a-InGaZnO4, O atom (bonded to 1 In, 2 Ga and 1 Zn; 3.67 Å from the defect) at an O vacancy holding two H (charge 0; as two H on metals; the missing O was bonded to 2 Ga and 1 Zn; nearest metals Ga at 1.9 Å, Zn at 2.1 Å, Ga at 2.5 Å, Ga at 3.1 Å and Zn at 3.4 Å) by DFT (r2SCAN) (remark: such values missed their lab check; a learned potential made the glass) => ¹⁷O quadrupolar coupling constant C_Q -3.14 MHz, quadrupole asymmetry parameter η 0.54